Computed values

Compound  Symmetry  Method  Formation enthalpy [eV/atom]  expt.
monoclinic lutetium niobate  P2/c  MACE-MPA-0+D3(BJ) (machine-learned potential)  -3.35  -
tetragonal YPt₂Si₂  I4/mmm  HSE06  -1.17  -
cubic SnHfF₆  Fm3̄m  HSE06  -3.36  -
tetragonal BeLi₂SiTe₄  I4̄  r²SCAN  -0.61  -
tetragonal LaBiO₂Te  I4mm  LDA  -2.19  -
TiSn3S4Se4  P3m1  rVV10  -0.56  -
orthorhombic Al₂Sn₂SeS₃  Fmm2  r²SCAN  -0.78  -
orthorhombic PdP₂O₆  Pmna  PBEsol  -1.77  -
tetragonal MoCu₃  P4/mmm  BEEF-vdW  0.13  -
hexagonal AuIn  P6₃/mmc  RPA@r2SCAN  -0.22  AuIn (phase not stated): formation enthalpy = -10.8 kcal/mol (298.15 K)
cubic TiOs₂Sn  Fm3̄m  HSE06  -0.46  -
tetragonal TaZnGaSi  I4̄m2  r²SCAN  -0.12  -